Computed values

## 4H-silicon carbide, complex formed by nitrogen on the carbon site and boron on the carbon site (N_{C}–B_{C}), 4H polytype, charge +1, spin 1/2, on the hexagonal site of C and the quasi-cubic site of C, about C1 symmetry, nucleus: C with 4 Si at 1.88 to 1.93 Å, 3.06 Å from the atom with the most spin
HSE06 results
isotropic HFCC for ¹³C: 16.4 MHz
¹³C anisotropic hyperfine parameter b (A∥ = a + 2b): 10.8 MHz
Voronoi spin population of the atom: 0.098 electrons
local s-channel spin population (PAW-sphere projection): 0.004 electrons
p-projected spin magnetization within the atom's PAW sphere: 0.059 electrons